DFT results

LAK on r2SCAN geometries run on amorphous phase of In-Ga-Zn-O with 1:4:1 cation stoichiometry, H atom (neighbours Zn at 1.83 Å (which has 3 O), In at 2.00 Å (5 O), Zn at 2.21 Å (4 O); nearest O at 2.62 and 2.67 Å) at an O vacancy holding one H (charge -1; as H on metal; the missing O was bonded to 1 In, 1 Ga and 2 Zn; nearest metals Zn at 1.9 Å, Zn at 2.0 Å, Ga at 2.2 Å, In at 2.2 Å and Ga at 3.4 Å) (remark: such values missed their lab check, which had only other elements; a learned potential made the glass; metals trap two of the electrons, and in HSE06 such forms are almost never as stable as charge +1; includes a lasting rearrangement of the glass) finished: quadrupole coupling C_Q of ²H = 0.037 MHz, field-gradient asymmetry η = 0.40